Computed values

GeBi2Se4 (R-3m), sheet, 1 layer
functional: HSE12
theoretical band gap Eg: 1.5 eV

ordered VSnS1.5Se2.5 (Cm), two-dimensional structure, 1-layer-thick film
functional: rVV10
theoretical band gap Eg: 0.0 eV

Mg6Ba2SiGe2 (Amm2)
functional: r²SCAN
theoretical band gap Eg: 0.0 eV

intermetallic Pt3Ag5 (P4/mmm), (110)-oriented surface, thickness t = 9.9 Å
functional: HSE
theoretical band gap Eg: 0.0 eV